Calculations on the elementary step Al(N(CH<sub>3</sub>)<sub>2</sub>)I* → N(CH<sub>3</sub>)<sub>2</sub>* + AlI* over Al<sub>3</sub>Sc(111) (Al/Sc-terminated) with rev-vdW-DF2 yield an Al–N distance in the transition state, breaking bond of 3.20 angstrom, a transition-state imaginary-mode wavenumber with immobile slab atoms, sign dropped of 22 cm⁻¹, a Q<sub>ads</sub>^TS (Bader, net) of -0.69 e and a ΔZPE‡ (forward) of -0.05 eV.
Calculations on the reaction Al(N(CH3)2)(Me-amd)* → Al(Me-amd)* + N(CH3)2* on Al-terminated θ-CuAl2(001) (Me-amd: N,N'-dimethylacetamidinate) with rev-vdW-DF2 yield an Al–N distance in the transition state, breaking bond of 3.48 angstrom, a transition-state imaginary-mode wavenumber with immobile slab atoms, sign dropped of 52 cm⁻¹, a Q<sub>ads</sub>^TS (Bader, net) of -2.09 e and a ΔZPE‡ (forward) of -0.04 eV.
With rev-vdW-DF2, we obtain for amidinate ligand loss from adsorbed Al(iPr-amd)(C<sub>2</sub>H<sub>5</sub>) to give Al(C<sub>2</sub>H<sub>5</sub>)* and iPr-amd* on the mixed Al–Co termination of CoAl(110) (iPr-amd: N,N'-diisopropylacetamidinate) an Al–N distance in the transition state, breaking bond of 2.47 angstrom, a transition-state imaginary-mode wavenumber with immobile slab atoms, sign dropped of 48 cm⁻¹, a Q<sub>ads</sub>^TS (Bader, net) of -0.17 e and a ΔZPE‡ (forward) of -0.03 eV.
Calculations on the reaction Al(N(CH3)2)3* → Al(N(CH3)2)2* + N(CH3)2* on Al-terminated γ-TiAl(110) with rev-vdW-DF2 yield an Al–N distance in the transition state, breaking bond of 2.90 angstrom, a transition-state imaginary-mode wavenumber with immobile slab atoms, sign dropped of 82 cm⁻¹, a Q<sub>ads</sub>^TS (Bader, net) of -1.60 e and a ΔZPE‡ (forward) of -0.01 eV.
Calculations on the elementary step Al(N(CH<sub>3</sub>)<sub>2</sub>)(C<sub>2</sub>H<sub>5</sub>)<sub>2</sub>* → N(CH<sub>3</sub>)<sub>2</sub>* + Al(C<sub>2</sub>H<sub>5</sub>)<sub>2</sub>* on Al<sub>3</sub>Ti(110) with Al termination with rev-vdW-DF2 yield an Al–N distance in the transition state, breaking bond of 2.62 angstrom, a transition-state imaginary-mode wavenumber with immobile slab atoms, sign dropped of 204 cm⁻¹, a Q<sub>ads</sub>^TS (Bader, net) of -0.75 e and a ΔZPE‡ (forward) of -0.03 eV.
With rev-vdW-DF2, we obtain for the reaction Al(CH3CH(CH2)CH3)(N(CH3)2)* → Al(CH3CH(CH2)CH3)* + N(CH3)2* on Al-terminated Al3Ta(110) an Al–N distance in the transition state, breaking bond of 2.95 angstrom, a transition-state imaginary-mode wavenumber with immobile slab atoms, sign dropped of 171 cm⁻¹, a Q<sub>ads</sub>^TS (Bader, net) of -0.60 e and a ΔZPE‡ (forward) of -0.03 eV.
With rev-vdW-DF2, we obtain for AlH<sub>2</sub>(N(CH<sub>3</sub>)<sub>2</sub>)* → AlH<sub>2</sub>* + N(CH<sub>3</sub>)<sub>2</sub>* on Al/Ir-terminated IrAl(110) an Al–N distance in the transition state, breaking bond of 2.57 angstrom, a transition-state imaginary-mode wavenumber with immobile slab atoms, sign dropped of 161 cm⁻¹, a Q<sub>ads</sub>^TS (Bader, net) of 0.43 e and a ΔZPE‡ (forward) of -0.02 eV.
With rev-vdW-DF2, we obtain for the reaction Al(Me-amd)* → Al* + Me-amd* on Rh(111) (Me-amd: N,N'-dimethylacetamidinate) an Al–N distance in the transition state, breaking bond of 2.55 angstrom, a transition-state imaginary-mode wavenumber with immobile slab atoms, sign dropped of 131 cm⁻¹, a Q<sub>ads</sub>^TS (Bader, net) of 0.84 e and a ΔZPE‡ (forward) of 0.00 eV.
Calculations on the reaction Al(N(CH3)2)(Cp)* → Al(Cp)* + N(CH3)2* on Al/Rh-terminated RhAl(110) with rev-vdW-DF2 yield an Al–N distance in the transition state, breaking bond of 2.81 angstrom, a transition-state imaginary-mode wavenumber with immobile slab atoms, sign dropped of 136 cm⁻¹, a Q<sub>ads</sub>^TS (Bader, net) of 0.25 e and a ΔZPE‡ (forward) of -0.02 eV.
Calculations on the reaction AlH(Me-amd)* → AlH* + Me-amd* on Cu(111) (Me-amd: N,N'-dimethylacetamidinate) with rev-vdW-DF2 (remark: DFT didn't follow the whole path) yield an Al–N distance in the transition state, breaking bond of 3.77 angstrom, a transition-state imaginary-mode wavenumber with immobile slab atoms, sign dropped of 31 cm⁻¹, a Q<sub>ads</sub>^TS (Bader, net) of 0.41 e and a ΔZPE‡ (forward) of -0.04 eV.
With rev-vdW-DF2, we obtain for the dissociation of adsorbed AlH<sub>2</sub>(N(CH<sub>3</sub>)<sub>3</sub>) into adsorbed AlH<sub>2</sub> and adsorbed N(CH<sub>3</sub>)<sub>3</sub> on W(110) an Al–N distance in the transition state, breaking bond of 3.23 angstrom, a transition-state imaginary-mode wavenumber with immobile slab atoms, sign dropped of 49 cm⁻¹, a Q<sub>ads</sub>^TS (Bader, net) of 0.25 e and a ΔZPE‡ (forward) of -0.09 eV.
Calculations on the formation of Al(N(CH<sub>3</sub>)<sub>2</sub>)2* and Me-amd* from Al(N(CH<sub>3</sub>)<sub>2</sub>)2(Me-amd)* on a NiAl(110) slab terminated by aluminum and nickel (Me-amd: N,N'-dimethylacetamidinate) with rev-vdW-DF2 (remark: the saddle is mainly another motion than the bond's breaking) yield an Al–N distance in the transition state, breaking bond of 3.30 angstrom, a transition-state imaginary-mode wavenumber with immobile slab atoms, sign dropped of 2 cm⁻¹, a Q<sub>ads</sub>^TS (Bader, net) of -0.42 e and a ΔZPE‡ (forward) of -0.06 eV.
With rev-vdW-DF2, we obtain for the reaction Al(Me-amd)(CH3)* → Al(CH3)* + Me-amd* on Ru(10-11) (Me-amd: N,N'-dimethylacetamidinate) an Al–N distance in the transition state, breaking bond of 2.50 angstrom, a transition-state imaginary-mode wavenumber with immobile slab atoms, sign dropped of 42 cm⁻¹, a Q<sub>ads</sub>^TS (Bader, net) of 0.68 e and a ΔZPE‡ (forward) of -0.02 eV.
With rev-vdW-DF2, we obtain for the reaction AlH2(Me-amd)* → AlH2* + Me-amd* on Al-terminated RuAl(100) (Me-amd: N,N'-dimethylacetamidinate) (remark: the saddle is mainly another motion than the bond's breaking) an Al–N distance in the transition state, breaking bond of 2.11 angstrom, a transition-state imaginary-mode wavenumber with immobile slab atoms, sign dropped of 252 cm⁻¹, a Q<sub>ads</sub>^TS (Bader, net) of -0.85 e and a ΔZPE‡ (forward) of -0.06 eV.